Simulation summary

We ran rMS-RPBEl on the (11-20) face of NaCrSe2 [R3m, no. 160] (film thickness 7.4 Å) and found that its conduction band minimum below the vacuum level is 3.87 eV. When the (10-11) face of alpha-elemental boron (film thickness 4.0 Å) is calculated with DFT-LDA, the VBM depth below vacuum is 5.39 eV. When a chlorine-for-oxygen substitution in a sheet of NiO2 (nickel(IV) oxide) (on 1 of 24 sublattice sites) is calculated with GGA-PBEsol (remark: doubtful: differences from other cells or methods may come from unequal k-meshes, smearings or other settings), the highest spin magnetic moment among all atomic sites is 0.183 Bohr magnetons. We ran HSE on the (001) face of V10Co [C2/m, no. 12] (film thickness 11.1 Å) and found that its calculated energy gap is 0.00 eV. We ran DFT-LDA on the (100) face of ZrCuSiP [P4/nmm, no. 129] (film thickness 5.3 Å) and found that its electron work function is 4.70 eV. When the (010) face of ordered Bi2S2.5Se0.5 [C2/m, no. 12] (film thickness 8.1 Å) is calculated with r²SCAN, the mean nearest-neighbour (NN) spacing is 2.580 Å, the film thickness t from the outermost nuclear positions is 6.740 Å and the min. internuclear distance is 2.482 Å. When a tin-for-gallium substitution (site 2 of 2) in Ti4AuGa3 [P4/mmm, no. 123] (on 1 of 12 sublattice sites) is calculated with r²SCAN, the unit cell dimension a is 2.829 Å, the c-axis lattice parameter is 15.94 Å, the mean dopant–neighbour distance over the 12 closest atoms is 2.859 Å and the relative change in mean atomic volume is 1.522 %. When a magnesium-for-aluminum substitution (site 2 of 4) in ordered Ga0.5Al0.5P [C2, no. 5] (on 1 of 8 sublattice sites) is calculated with M06-SX (remark: doubtful), the net μ_spin per cell is 0.258 Bohr magnetons and the highest spin magnetic moment among all atomic sites is 0.052 Bohr magnetons. We ran r²SCAN on Re substituting for V in CaV2O6 [C2/m] (16.7% Re) and found that its calculated largest E_g near the Fermi energy is 1.897 eV and its calculated HOMO-LUMO energy gap ΔE_HL is 0.050 eV. We ran GGA-PBEsol on the neutral yttrium self-interstitial in YScFe2CGe2 [Cm, no. 8] (calculated in a cell of 28 atoms) and found that its density of states N(E) averaged over approximately E_F ± 0.4 eV is 0.581 states/eV per atom. We ran GGA-PBEsol on Sb substituting for Cd (site 1 of 2) in Cd2Zn5S7 [Cm] (1 in 4) and found that its calculated largest E_g near the Fermi energy is 1.006 eV and its calculated HOMO-LUMO energy gap ΔE_HL is 0.226 eV. We ran DFT-LDA on the (010) face of VCr2 [Cmcm, no. 63] (film thickness 18.2 Å) (remark: doubtful: it includes the strain energy of another functional's geometry) and found that its surface energy per unit area is 3.61 J/m².